First-principles data

r²SCAN predicts that an In atom (bonded to 4 O; to 5 O without the defect; 2.58 Å from the defect) at an O vacancy holding one H (charge +1; as H on metal; the missing O was bonded to 3 In and 1 Ga; nearest metals In at 1.9 Å, In at 2.2 Å, In at 2.6 Å, Ga at 2.7 Å and In at 3.8 Å) in amorphous indium gallium zinc oxide with an atomic ratio of In:Ga:Zn = 3:2:1 (remark: not checked against measurements; a learned potential made the glass; without the cell's charged background, about 0.2 eV higher per unit of positive charge; with the core hole its sign may differ) has an initial-state In 1s core-level binding energy shift relative to the In average in the defect-free film of 0.56 eV and a change in the atom's initial-state In 1s binding energy on introducing the defect of 0.23 eV.
HSE06 on r²SCAN+rVV10 geometries gives a freestanding (001)-oriented HfO2 thin film 6 cation layers thick, cut from the ferroelectric orthorhombic Pca2_1 phase (c-axis polarization, 26 Å² cell, 4 H2O added to each surface, 1 H⁺ relocated from the positively poled to the negatively poled surface) (remark: this method missed its lab check; some molecules are loosely bound and turn easily; sensitive to the arrangement of H; the k-mesh can miss a band edge) an IP (bulk VBM, P⁺ surface) of 7.44 eV and a bulk-referenced IP on the negative side of the polarization of 7.37 eV.
transition-state theory on r²SCAN+rVV10 gives the reaction C2H5* + H* → C2H6(g) (recombinative desorption) at two bonded surface atoms (Ga-C2H5 and N-H) on otherwise uncovered (10-10) surface of GaN (1.32 nm² surface cell) (remark: this method missed its lab check on barriers) a log k (base 10, s⁻¹), 700 °C of 1.6, a log k (base 10, s⁻¹), 900 °C of 3.6 and a log k (base 10, s⁻¹), 1100 °C of 5.1.
r²SCAN+rVV10 gives monoclinic HfO2 (P21/c) with 6.25% of its metal sites occupied by Sn and 1.56% of its O sites empty, the vacancies being uncompensated (zero stress, one Hf30Sn2O63 special quasirandom structure (SQS)) a mean Z* of Sn of 3.96 e, a mean Z* of Hf of 5.15 e and a mean Z* of O of -2.58 e.
r²SCAN with HSE06 band edges gives Ta_i in 4H-SiC (under the most favourable growth conditions for the dopant, Δμ_Ta = -0.98 eV relative to the elemental phase) (remark: a lower state may be missing; an unsure finite-size correction; not checked against measurements) an E_form at the VBM (q = +5) of 5.79 eV, an E_form at the VBM (q = +4) of 5.83 eV and an E_form at the VBM (q = +3) of 6.19 eV.
transition-state theory with Eckart tunneling on r²SCAN-D4//ωB97X-D3(BJ) gives the gas-phase reaction Al(CH3CH(CH3)O)(CH3)2 + cyclo[OSiH2OSiH2] → Al(OSiH2OSiH2CH3)(CH3CH(CH3)O)(CH3) (second reactant: a molecular model of a siloxane ring of two Si; surface modeled: silica) (remark: not checked against measurements; overstated, as the saddle lies below the reactants) a log10 k_HPL at 100 °C (k in cm³/molecule/s) of -9.6, a log10 k_HPL at 200 °C (k in cm³/molecule/s) of -10.6, a log10 k_HPL at 300 °C (k in cm³/molecule/s) of -11.6 and a log10 k_HPL at 400 °C (k in cm³/molecule/s) of -12.2.
r²SCAN predicts that a Zn atom (bonded to 4 O; to 5 O without the defect; 3.93 Å from the defect) at an O vacancy (charge +2; the missing O was bonded to 2 In and 1 Zn; nearest metals In at 2.0 Å, In at 2.1 Å, Zn at 2.8 Å, Zn at 3.5 Å and Ga at 3.6 Å) in amorphous InGaZnO4 (a-InGaZnO4) (remark: not checked against measurements; a learned potential made the glass; includes a lasting rearrangement of the glass; without the cell's charged background, about 0.2 eV higher per unit of positive charge; with the core hole its sign may differ) has an initial-state Zn 1s core-level binding energy shift relative to the Zn average in the defect-free film of 0.19 eV and a change in the atom's initial-state Zn 1s binding energy on introducing the defect of 0.48 eV.
r²SCAN predicts that Si (space group Fd-3m) (strained along the (100) plane normal, no lateral cell relaxation) (remark: not checked against measurements) has an ideal strength under uniaxial strain (first maximum of the true stress) of 30.0 GPa, an engineering tensile strain at peak stress of 30 % and an ideal-strength-to-longitudinal-modulus ratio (σ_ideal/M) of 0.178.
ωB97M-V//ωB97X-D3(BJ) gives the gas-phase reaction SiCl3(CH2CH2CH3) + Si(NH2)4 → Si(NH2)3(NHSiCl2(CH2CH2CH3)) + HCl (second reactant: a molecular model of an amino group; surface modeled: silicon nitride) (remark: not checked against measurements) a H(TS) − ΣH(isolated starting reactants) at 298 K for step 2 of 2 on the singlet path of -6.4 kJ/mol.
LAK on r²SCAN geometries predicts that an O atom (neighbours Ga at 1.82 Å (which has 4 O), Ga at 1.85 Å (4 O), Zn at 1.90 Å (3 O); 2.76 Å from the defect) at an O vacancy holding two H (charge +1; as H2; the missing O was bonded to 1 In and 2 Ga; nearest metals Ga at 2.1 Å, In at 2.5 Å, Ga at 2.6 Å, Ga at 2.9 Å and Ga at 3.4 Å) in amorphous In-Ga-Zn oxide (In:Ga:Zn = 1:4:1) (remark: not checked against measurements; a learned potential made the glass; this form is never the stable one in HSE06) has an oxygen-17 isotropic hyperfine coupling (HFC) of -30.7 MHz, a ¹⁷O hyperfine principal value (smallest in magnitude) of -21.7 MHz, an intermediate-magnitude ¹⁷O A-tensor principal component of -22.0 MHz and a largest-magnitude principal component of the oxygen-17 hyperfine interaction of -48.6 MHz.
DD-r²SCAN gives V_Ga in β-Ga2O3 (Ga site with O coordination number 4 and average bond distance 1.84 Å, supercell moment 1 μB for charge 0, 2 μB for charge -1, metastable atomic arrangement for charge 0) (remark: one charge is never the lowest (negative U); may be a broken-symmetry spin state; such values missed their lab check) an emission bandwidth at 0 K for electron capture by a center of charge 0 of 0.66 eV.
rev-vdW-DF2 predicts that an ordered monolayer of the aminosilane C16H21NSi (O-H* + R-SiMe2(NMe2) → O-SiMe2R* + HNMe2, R = biphenyl-4-yl) on (0001) plane of low quartz (α-SiO2) with a silanol number of 9.7 OH/nm² (all geminal) (2-molecule cell, 3.25 molecules/nm²) (remark: this kind of calculation missed its lab check; such tilts were far too large) has a mean tilt angle θ of the tails relative to the surface normal of 38 degrees.
r²SCAN gives a Si dangling bond (backed by two O and one Si) near the interface of SiO2 on Si0.75Ge0.25(110) strained to Si (1.4 Å into the amorphous SiO2 from interface 1, total charge +1, reaction: Si-H + H in a bond of the channel → bare Si + H2) (remark: one path at one site in one model; the same calculation in HSE06 missed its lab check) a ΔE of the initial state vs. lone neutral DB, free H2 and one hole at E_VBM(Si0.75Ge0.25) of -0.35 eV, an energy of the transition structure minus the summed energies of a lone neutral dangling bond, a gas-phase H2 molecule and a hole at the Si0.75Ge0.25 VB maximum of 1.03 eV and an E_FS relative to isolated DB⁰ + H2(g) + h⁺ at the Si0.75Ge0.25 VBM of -0.11 eV.
ωB97M-V/SMD//B3LYP-D4 predicts that the aqueous cleavage of the Si-N bond of Si(NH2)2-NH in the ring Si(NH2)2NH(SiH2NH)2 (a cluster model of silicon nitride) by water (helped by H3PO4) (3 further explicit waters, etchant at 1 mol/L, associative path) (remark: this method missed its lab check; another path, with a much lower barrier, may be taken instead; ωB97M-V's Si-N barriers are far below those from measured etch rates) has a gas-phase ΔE_el part of the activation Gibbs energy at 25 °C of 88.5 kJ/mol, an implicit solvation contribution to the free energy barrier at 25 °C of -63.0 kJ/mol, a ZPE correction to the activation free energy at 25 °C of 9.8 kJ/mol, a thermal enthalpy contribution to the Gibbs free energy of activation at 25 °C of -5.2 kJ/mol and a −TΔS‡ at 25 °C of 12.4 kJ/mol.
r²SCAN gives polar orthorhombic (Pca21) ZrO2 with Lu on 6.25% of the cation sites and Ta on 6.25% of the cation sites (stress-free, one quasi-random Zr28Lu2Ta2O64 cell) (remark: not checked against measurements) a unit-cell edge length a of 5.284 Å, a b lattice parameter of 5.071 Å and a cell parameter c of 5.098 Å.
r²SCAN gives an O atom (bonded to 3 Hf at 2.02 to 2.17 Å; 4.4 Å into the monoclinic HfO2(010) from the electrode's outer plane) in a stack of monoclinic HfO2(010) between Mo(110) electrodes (remark: one small model of the interface) a ground-state Bader charge of O of -1.33 e and a number of extra electrons on the core-ionised atom in bands within approximately 1 eV of the Fermi level of 0.00.
B2GP-PLYP-D3(BJ)//ωB97X-D3(BJ) gives the ionizing collision of an electron with a free TeO2Cl molecule producing TeO2 + Cl⁺ + 2e (remark: not checked against measurements) an E_th (thermochemical, 0 K) of 13.74 eV.
HSE06 on r²SCAN geometries predicts that a Zn atom (bonded to 5 O; 3.36 Å from the defect) at interstitial H (charge -1; as H on metal; nearest metals Ga at 1.5 Å, Ga at 2.3 Å, Zn at 2.5 Å, Zn at 3.0 Å and Ga at 3.1 Å) in amorphous In-Ga-Zn oxide (In:Ga:Zn = 1:1:4) (remark: such values missed their lab check; a learned potential made the glass; usually not the lowest form at this charge) has a QCC C_Q for Zn-67 of -19.1 MHz.
PBEsol predicts that Mn_Cu in theta-CuAl2 (space group I4/mcm) (remark: not checked against measurements) has a formation energy change ΔE_form for a -1.5% hydrostatic change in cell volume of -11 meV, a formation energy change ΔE_form for a +1.5% hydrostatic change in cell volume of 9 meV, a strain-induced change in formation energy, (001) biaxial strain of -2% of 50 meV, a strain-induced change in formation energy, (001) biaxial strain of +2% of -63 meV, a change in defect formation energy at -1% strain under uniaxial stress along [100] of 8 meV and a change in defect formation energy at +1% strain under uniaxial stress along [100] of -9 meV.
HSE06 predicts that P on S's site beside a vacancy of S in the same plane in free-standing monolayer 2H-WS2 (remark: not checked against measurements) has an E_bind (neutral defects, energy released on pairing) of 0.13 eV.
rev-vdW-DF2//r²SCAN+rVV10 predicts that the reaction O-H* + MoCp2H2 → O-MoH2(C5H5)* + CpH (MoCp2H2 = bis(cyclopentadienyl)dihydridomolybdenum) at a full inhibitor layer of (dimethylamino)trimethylsilane (bound by SiMe3(NMe2) + H* → SiC3H9* + C2H7N; 2.7 per nm²) on amorphous Al2O3 with 7.2 OH per 100 Å² of surface (1.11 nm² supercell) (remark: not checked against measurements; from a constrained structure, not a true saddle; one patch of a glass that a learned potential made; the slab has a lower form) has an E_TS relative to the separated reactants of 3.94 eV, an activation energy E_a referenced to the adsorbed state of 4.53 eV and a ΔE_TS, inhibited minus uninhibited surface, each at its best site of 3.29 eV.
PBE0-D3(BJ) gives the gas-phase reaction AuMe3(PEt3) → AuMe3 + PEt3 a length of the Au-P bond to the dissociating ligand before dissociation of 2.337 Å, a sum of Wiberg-Mayer bond orders to the leaving ligand of 0.40, a relaxed force constant of the cleaved bond, before cleavage of 160 N/m, a sum of Bader atomic charges over the leaving ligand in the reactant of 0.41 e and a D_e to unrelaxed fragments of 222 kJ/mol.
scalar-relativistic PBE0 predicts that a pair of neutral Zr and Mo atoms in vacuum (most stable electronic state found, E = 0 for the dissociated atoms) (remark: not checked against measurements) has an energy relative to the separated atoms at R = 0.7 Å of 821.7 eV, an energy relative to the separated atoms at R = 0.8 Å of 503.1 eV, an energy relative to the separated atoms at R = 0.9 Å of 304.8 eV, an energy relative to the separated atoms at R = 1 Å of 183.2 eV, an energy relative to the separated atoms at R = 1.1 Å of 110.0 eV and an energy relative to the separated atoms at R = 1.2 Å of 65.51 eV.
HSE06 on r²SCAN+rVV10 geometries gives Er-substituted wurtzite AlN (16.7% cation-site substitution) (zero stress, one Al40Er8N48 special quasirandom structure (SQS)) (remark: this method missed its lab check; 4f levels left out) a theoretical bandgap (counting any defect levels) of 4.74 eV.
harmonic transition-state theory on r²SCAN+rVV10//rev-vdW-DF2 predicts that conversion of the ring species cyclo[C(CHCH3)CHCH(O)CHCHCH]* to cyclo[C(CHCH2)CHCH(O)CHCHCH]* with release of H* onto Mo(111) (remark: the same calculation in rev-vdW-DF2 missed its lab check on barriers) has a log10 of the rate constant of the forward reaction in s⁻¹ at 200 °C of 11.6, a log10 of the rate constant of the forward reaction in s⁻¹ at 300 °C of 11.9, a log10 of the rate constant of the forward reaction in s⁻¹ at 400 °C of 12.1 and a 300 °C reverse rate constant per site at unit coverages, log10(k/s⁻¹) of 6.1.
detailed balance with unit sticking on optB88-vdW//rev-vdW-DF2 gives chd adsorbed on Si-terminated Mo5Si3(110) (chd: 1,3-cyclohexadiene) (remark: the same calculation in rev-vdW-DF2 missed its lab check on binding energies) a log10 of the rate constant for desorption in s⁻¹ at 200 °C of 0.3, a log10 of the rate constant for desorption in s⁻¹ at 300 °C of 3.5 and a log10 of the rate constant for desorption in s⁻¹ at 400 °C of 5.7.
PBE0-D3(BJ)//ωB97X-D3(BJ) gives the gas-phase ion-pair formation e⁻ + Me2O → OCH3⁺ (rearranged) + CH3⁻ + e⁻ (parent molecule: dimethyl ether) (remark: not checked against measurements) an E_th (thermochemical, 0 K) of 10.79 eV.
LAK on r²SCAN geometries predicts that an O atom (bonded to 2 In and 1 Ga; to 2 In, 1 Ga and 1 Zn without the defect; 3.91 Å from the defect) at interstitial H (charge +1; as a hydroxyl; nearest metals Zn at 2.4 Å, In at 2.6 Å, Zn at 2.6 Å, Ga at 2.7 Å and In at 2.8 Å) in amorphous indium gallium zinc oxide with an atomic ratio of In:Ga:Zn = 2:1:1 (remark: such values missed their lab check; a learned potential made the glass; includes a lasting rearrangement of the glass) has a nuclear quadrupole coupling constant C_Q of ¹⁷O of 3.77 MHz.
r²SCAN+rVV10 predicts that a C atom (bonded to 3 C and Ru; one of 2 alike) of intact adsorbed tricarbonyl(2,3-dimethylbutadiene)ruthenium on clean TiN(100) surface (adsorbate coverage of 0.86 per nm²) has a shortest C–C bond of 1.43 Å, a max. C-C bond distance of 1.50 Å, a C-Ru bond distance of 2.23 Å and a height along the surface normal, measured from the adsorbate-free slab's topmost heavy atom of 4.5 Å.
rev-vdW-DF2 gives pseudomorphic Au on Ir(111) (remark: the same calculation in r2SCAN+rVV10 missed its lab check on wetting) a per-atom energy of deposited monolayer 1 relative to the unstrained bulk metal (negative if the film wets the substrate) of -0.27 eV, an energy change per atom on transferring metal from its unstrained bulk to monolayer 2 of 0.03 eV, an energy change per atom on transferring metal from its unstrained bulk to monolayer 3 of 0.10 eV, a γ(1 ML/substrate) − γ(bare substrate), with μ_metal = E_bulk of -0.67 J m-2, a binding energy per atom of the first monolayer relative to free atoms (positive = bound) of 3.64 eV and a subsurface burial energy of the first monolayer, per atom (negative if burial is favored) of 1.07 eV.
LAK on r²SCAN geometries predicts that an O atom (bonded to 3 In; 3.81 Å from the defect) at an O vacancy holding one H (charge +1; as H on metal; the missing O was bonded to 4 In; nearest metals In at 2.0 Å, In at 2.1 Å, In at 2.2 Å, In at 2.8 Å and In at 3.7 Å) in amorphous indium gallium zinc oxide with an atomic ratio of In:Ga:Zn = 4:1:1 (remark: such values missed their lab check; a learned potential made the glass) has a nuclear quadrupole coupling constant C_Q of ¹⁷O of 4.29 MHz.
HSE06 predicts that Hf0.5Zr0.5O2 (polar orthorhombic Pca2₁) doped with Lu on 18.8% of the cation sublattice and charge-balanced by vacancies on 4.69% of O sites (zero stress, single Hf13Zr13Lu6O61 SQS, single domain, axis 1 ∥ long axis, axis 3 ∥ P (fluorite reference)) (remark: not checked against measurements; the polar phase is strongly distorted) has a C44 of 72 GPa, a C55 of 61 GPa and a C66 of 85 GPa.